First-principles data

compound & space group & case & functional & remark & near-Fermi-level density of states (DOS, window half-width ≈ 0.4 eV) [states/eV per atom] \\
\hline
SnSiGe2 & No. 6 & Ge-site Sb (Sb_{Ge}) (site 4 of 6), with 8.33% antimony & rSCAN & doubtful & 0.153 \\